{"compound": "unmodified copper (111)", "system": "ordered monolayer of the alkyne C8H6 (R-C≡CH → RCC* + ½ H2, R = phenyl), Γ = 3.64 molecules nm⁻², 1/cell", "method": "rev-vdW-DF2", "mean number of adsorbate–substrate bonds [per molecule]": 4, "average C(molecule)–Cu(surface) bond distance [Å]": 2.15}
{"compound": "hydroxylated monoclinic ZrO2(-111), with 4.5 bridging OH per nm²", "system": "reaction O-H* + MoOF4 → O-MoOF3* + HF, 1.33 nm² cell", "method": "r2SCAN+rVV10", "remark": "other bonds change too", "newly formed Mo-O bond length in the product [Å]": 1.76}
{"compound": "4H-SiC", "system": "N atom occupying a C lattice site (N(C)), lowest-energy configuration for each charge state", "method": "DD-r2SCAN", "remark": "not checked against measurements", "Ω_rel for q = +1 with EF at the valence-band maximum [Å³]": -2.9, "relaxation volume in charge state +1 with the Fermi level at the conduction band minimum [Å³]": -2.4, "∂E^f/∂ε_biax, (001) plane, tensile ε > 0, q = +1, EF = VBM [meV/%]": 38, "formation energy strain slope, uniaxial tension ∥ [100], q = +1, EF − E_VBM = 0 [meV/%]": 15}
{"compound": "LaNi2B2C", "space_group": "I4/mmm", "system": "geometry optimized at the r²SCAN level", "method": "PBEsol + Boltzmann transport with a constant relaxation time", "remark": "the same calculation in r2SCAN missed its lab check on Hall coefficients for a constant mean free path; a component's sign depends on the scattering that is assumed", "low-field Hall coefficient R0 for H ∥ a at T = 295 K [×10⁻¹⁰ m³/C]": -1.13, "ordinary Hall coefficient R0 in the low-field limit (T = 295 K, H ∥ c, negative for electrons) [×10⁻¹⁰ m³/C]": -0.421, "direction-averaged ordinary low-field Hall coefficient RH at 295 K (negative for electrons) [×10⁻¹⁰ m³/C]": -0.893}
{"compound": "free-standing (101) slab of polar orthorhombic (Pca21) Hf0.5Zr0.5O2 with 8 cation layers", "system": "polar axis c, Hf and Zr in alternate planes, with 1 × (O²⁻ added on the positive face and O²⁻ taken off on the negative face) per 37 Å² cell", "method": "HSE06 on r2SCAN+rVV10 geometries", "remark": "not checked against measurements; it may have no barrier to the lower form; only metastable", "E_vac at the face with positive polarisation charge referenced to E_vac at the face with negative polarisation charge [eV]": 2.67, "ionisation energy minus that of the adsorbate-free film (taken from the bulk valence band edge, mean of both sides) [eV]": -0.39}
{"compound": "normal spinel MgAl2O4", "system": "Cu atom occupying an Al lattice site (Cu(Al)), chemical potentials referenced to the elemental phases", "method": "r2SCAN with HSE06 band edges", "remark": "not checked against measurements", "formation energy for EF in the middle of the band gap [eV]": 6.79, "thermodynamically stable charge state at EF = E_VBM + Eg/2 [e]": -1}
{"compound": "amorphous Si3N4 surface with 4.3 NH2 nm⁻² and 4.3 NH nm⁻²", "system": "MoO2Cl2 adsorbed on a full inhibitor layer of trichloro(propyl)silane (bound by Si(nPr)Cl3 + H* → SiC3H7Cl2* + HCl; 2.6 per nm²), A = 1.16 nm², P = 10 Pa", "method": "transition-state theory on optB88-vdW//r2SCAN+rVV10", "remark": "not checked against measurements; one patch of a glass that a learned potential made; the slab has a lower form; with estimated vibrations", "common logarithm of the fraction of sites occupied by the intact molecule at equilibrium at 400 °C, disregarding reactions": -8.3}
{"compound": "a-Al2O3", "system": "reaction Al-O + NH3 → Al-NH2 + H-O of one molecule with one Al-O bond, one typical bond, r = 1.77 Å, θ(Al–O–Al) = 115°/118° to it, nearest neighbors of attacked Al: 4 O, of leaving O: 3 Al", "method": "r2SCAN+rVV10", "remark": "a learned potential made the glass; other bonds change too", "zero-point energy correction to the pre-reaction complex energy (relative to the free gas and the empty glass) [eV]": 0.18}
{"compound": "orthorhombic Pca21 ZrO2 in which Ce occupies 12.5% of the cation sites as a cluster of neighbouring dopants", "system": "cell and ions relaxed to zero stress, Zr28Ce4O64 cell, single-domain state, 1 along the long axis, 3 along P measured from the fluorite phase", "method": "r2SCAN+rVV10", "remark": "not checked against measurements", "elastic stiffness constant C11 [GPa]": 346, "elastic stiffness constant C22 [GPa]": 378, "elastic stiffness constant C33 [GPa]": 369, "elastic stiffness constant C23 [GPa]": 131, "elastic stiffness constant C13 [GPa]": 115, "elastic stiffness constant C12 [GPa]": 142}
{"compound": "P21/c monoclinic Hf0.5Zr0.5O2 with 6.25% La and 3.12% Ge cation-site substitution and 1.56% compensating O-site vacancies", "system": "cell and ions relaxed to zero stress, single Zr15Hf14La2GeO63 SQS cell", "method": "r2SCAN+rVV10", "effective coordination number of germanium": 5.7, "mean bond length at Ge sites [Å]": 1.934, "effective coordination number of oxygen": 3.3, "mean bond length at O sites [Å]": 2.129}
{"compound": "amorphous indium gallium zinc oxide with an atomic ratio of In:Ga:Zn = 1:4:1", "system": "O atom (bonded to 3 Ga; 3.36 Å from the defect) at an O vacancy holding one H (charge -1; as H on metal; the missing O was bonded to 1 In and 2 Ga; nearest metals Ga at 1.5 Å, In at 1.6 Å, Ga at 2.3 Å, Ga at 3.3 Å and Zn at 3.6 Å)", "method": "DFT (r2SCAN)", "remark": "not checked against measurements; a learned potential made the glass; metals trap two of the electrons, and in HSE06 such forms are almost never as stable as charge +1; without the cell's charged background, about 0.2 eV higher per unit of positive charge; with the core hole its sign may differ", "initial-state O 1s core-level shift (CLS) from the mean O binding energy in the defect-free film [eV]": 0.03, "initial-state O 1s core-level shift (CLS) from the same atom's binding energy in the pristine structure [eV]": 0.03}
{"compound": "SiMe3(NEt2) adsorbed on α-cristobalite SiO2(101) with 4.9 single silanols per nm²", "system": "non-dissociative adsorption, θ = 0.61 nm⁻²", "method": "r2SCAN+rVV10", "total Bader charge summed over the adsorbate atoms, net of nuclear charge [e]": 0.11, "vacuum level shift upon adsorption [eV]": -0.47}